Calculated properties

polar o-Hf0.5Zr0.5O2 co-doped on the cation sublattice with Sc (3.12%) and P (3.12%), stress-free, one quasi-random Hf15Zr15ScPO64 cell | PBEsol (remark: not checked against measurements) | lattice constant a: 5.249 Å | lattice constant b: 5.032 Å | lattice constant c: 5.063 Å
V3GeN (Cmcm), axes a < c < b | r2SCAN (remark: a lower, magnetic state may exist) | lattice constant a: 3.027 Å | lattice constant b: 10.045 Å | lattice constant c: 7.713 Å